Computed values

| formula | symmetry | system | theory | remark | result |
|---|---|---|---|---|---|
| monoclinic TiGeSi | C2/c, No. 15 | - | DFT (LDA) | - | density of states within about 0.2 eV of the Fermi energy 0.374 states/eV per atom |
| tetragonal lutetium nickel borocarbide(1 0 0) surface | I4/mmm, No. 139 | d_slab = 6.9 Å | DFT (r2SCAN) | - | density of states within about 0.2 eV of the Fermi energy 0.460 states/eV per atom |
| CrB-type nickel monoboride | - | - | DFT-PBE | - | density of states within about 0.2 eV of the Fermi energy 0.303 states/eV per atom; Fermi velocity averaged over the Fermi surface 4.307 10⁵ m/s |
| α-thorium disilicide | - | - | DFT-PBEsol | - | density of states within about 0.2 eV of the Fermi energy 0.718 states/eV per atom |
| delta-TiH2 | Fm-3m | (111) surface, 7.7 Å film | DFT-PBEsol | - | density of states within about 0.2 eV of the Fermi energy 0.766 states/eV per atom |
| hcp Pd | P63/mmc | (10-10) surface, 9.4 Å film | DFT-PBEsol | doubtful: the cells may differ in a second way, such as a distortion that only some of them made, so their differences needn't come from the stated change | density of states within about 0.2 eV of the Fermi energy 1.725 states/eV per atom |
| 1T-chromium ditelluride | - | - | RPBE | - | density of states within about 0.2 eV of the Fermi energy 0.484 states/eV per atom; Fermi velocity averaged over the Fermi surface 5.440 10⁵ m/s; electron spin polarization in an energy window around EF 46.13 %; largest single-site spin moment (m_max) 2.580 μ_B |
| orthorhombic sulfur(0 0 1) surface | Cmmm, No. 65 | d_slab = 12.9 Å | DFT-PBE | - | density of states within about 0.2 eV of the Fermi energy 0.469 states/eV per atom |